{"formula": "AgZn2I5", "sg": "No. 1", "xc": "r²SCAN", "electron effective mass m* [m_0]": 0.34}
{"formula": "LaIn2BiS4", "sg": "No. 10", "xc": "r²SCAN", "formation energy [eV/atom]": -1.03}
{"formula": "Mg4PdCu", "sg": "I422", "xc": "PET-OMat-S (machine-learned potential)", "G_VRH [GPa]": 22.81, "aggregate Young's modulus Y (VRH) [GPa]": 60.46, "C11 [GPa]": 78.93, "C12 [GPa]": 62.98, "C13 [GPa]": 33.60, "C33 [GPa]": 100.8}
{"formula": "Rb2Te5", "sg": "No. 12", "xc": "PET-OMAD-S (machine-learned potential)", "G_VRH [GPa]": 9.64, "aggregate Young's modulus Y (VRH) [GPa]": 24.53, "polycrystalline Poisson's ratio ν (Hill average)": 0.272, "longitudinal wave speed cL in a polycrystal [km s⁻¹]": 2.450, "speed of sound (shear waves, polycrystal) [km s⁻¹]": 1.371, "Debye temperature (elastic) [K]": 135.9}
{"formula": "GaAl2PAs2", "sg": "No. 156", "case": "ε_biax = -1.2% in the (0001) plane", "xc": "PBEsol on HSE06 bands+SOC", "electron mobility (directional average, 300 K) [cm2/V·s]": 385.7, "mean μe in the strained plane at 300 K [cm2/V·s]": 358.8, "μe,⊥(300 K) along the strain-plane normal [cm2/V·s]": 439.4, "300 K hole mobility μp, avg. over crystal directions [cm2/V·s]": 391.1, "hole mobility at 300 K averaged over directions in the strained plane [cm2/V·s]": 550.3, "out-of-plane hole mobility at 300 K (normal to the strain plane) [cm2/V·s]": 72.74}
{"formula": "CaClI", "sg": "No. 12", "case": "at 1 GPa", "xc": "PBEsol+D3", "minimum optical phonon frequency ω_min at the Γ point (imaginary modes negative) [cm-1]": 39.92}
{"formula": "NaLiRaSnSe4", "sg": "No. 82", "case": "uniaxially strained by +3.6% along [001]", "xc": "DD-PBE0", "computed minimum direct band gap [eV]": 3.355}
{"formula": "BaScIn2", "sg": "No. 123", "xc": "r²SCAN+SOC", "density of electronic states g(E) within roughly 0.2 eV on either side of the Fermi level [states/eV per atom]": 0.716, "mean Fermi speed [10⁵ m/s]": 4.224}